PdCuRbF₅ (#62) / r²SCAN shifted to the HSE06 gap / refractive index na at 589 nm: 1.63 / index of refraction along b at a wavelength of 589 nm: 1.75 / real part of the refractive index for E ∥ c at 589 nm: 1.74
Y₂FrF₇ (#65) / r²SCAN shifted to the HSE06 gap / refractive index na at 589 nm: 1.51 / index of refraction along b at a wavelength of 589 nm: 1.51 / real part of the refractive index for E ∥ c at 589 nm: 1.50
CuEr₂KS₄ (#63) / r²SCAN shifted to the HSE06 gap / refractive index na at 589 nm: 2.51 / index of refraction along b at a wavelength of 589 nm: 2.43 / real part of the refractive index for E ∥ c at 589 nm: 2.57
Pu₃K₃TeS₈ (#166) / r²SCAN+rVV10 shifted to the HSE06 gap / ordinary refractive index at 589 nm: 3.02 / real part of the refractive index for E ∥ c at 589 nm: 2.26
ScCeO₂Se (#99) / r²SCAN shifted to the HSE06 gap / ordinary refractive index at 589 nm: 2.10 / real part of the refractive index for E ∥ c at 589 nm: 2.11
GaSCl (#31) / r²SCAN+rVV10 shifted to the HSE06 gap / refractive index na at 589 nm: 2.14 / index of refraction along b at a wavelength of 589 nm: 2.08 / real part of the refractive index for E ∥ c at 589 nm: 2.13
TlLi₄SbO₆ (#12) / r²SCAN shifted to the HSE06 gap / index of refraction along b at a wavelength of 589 nm: 1.97 / principal refractive index at 589 nm (axis inclined 31° to c): 2.00 / real part of the refractive index at 589 nm with the electric field 48° off the a axis: 2.05
CeKO₂ (#166) / r²SCAN+U shifted to the HSE06 gap / ordinary refractive index at 589 nm: 1.93 / real part of the refractive index for E ∥ c at 589 nm: 1.83
RbCuPdS5 (P21/m) / r²SCAN shifted to the HSE06 gap / principal refractive index at 589 nm (axis inclined 13° to c): 3.23 / index of refraction along b at a wavelength of 589 nm: 3.88 / real part of the refractive index at 589 nm with the electric field 24° off the a axis: 4.33
Y₂O₆S (#15) / r²SCAN shifted to the HSE06 gap / refractive index along a* (λ = 589 nm): 1.83 / real part of the refractive index for E ∥ c at 589 nm: 1.88 / index of refraction along b at a wavelength of 589 nm: 1.88
PbLiP (#166) / r²SCAN shifted to the HSE06 gap + SOC / ordinary refractive index at 589 nm: 4.62 / real part of the refractive index for E ∥ c at 589 nm: 3.63
SnY₃Tl₃S₈ (#166) / r²SCAN+rVV10 shifted to the HSE06 gap / ordinary refractive index at 589 nm: 2.67 / real part of the refractive index for E ∥ c at 589 nm: 2.70